{"formula": "interstitially dissolved N in the subsurface region of NiSi(010) terminated by Ni and Si", "case": "cell axes ordered b < a < c, 5.2 atoms/nm² of N (3 per cell), weakest-bound adatom at its most stable site with depth 2.15–4.3 Å, remaining adatoms on the surface", "xc": "BEEF-vdW on rescaled rev-vdW-DF2 geometries", "remark": "the same calculation in rev-vdW-DF2 missed its lab check on pure metals", "energy relative to adsorbed N [eV]": 2.63}